Computed values

compound & symmetry & method & formation energy [eV per atom] & experiment \\
\hline
Zn₂GeSiSb₄ & I-4 & HSE06 & -0.05 & - \\
BaSr2Nb4O8Te & P21/m & PBEsol & -2.60 & - \\
BaCaAg₄ & P6/mmm & r2SCAN & -0.28 & - \\
CaBi₂O₄ & P1 & r2SCAN & -1.85 & - \\
Li₂SrSiTe₄ & I-42m & HSE06+D3 & -0.99 & - \\
Ti2TaRe3 & P-3m1 & r2SCAN & -0.49 & - \\
NaLaPt2O6 & R3 & r2SCAN & -1.53 & - \\
Hf₄NiSi & P4/mcc & r2SCAN & -0.52 & - \\
Pt₂Sn₂TeS & P2₁ & r²SCAN+rVV10 & -0.58 & - \\
LiSc₂O₃ & Cmmm & r2SCAN & -3.21 & - \\
SrCoTi₂O₆ & Pmn2₁ & r²SCAN+U & -2.92 & - \\
scheelite-type SrMoO4 & I41/a & HSE06 & -2.57 & formation enthalpy = -370 kcal/mol (298 K) \\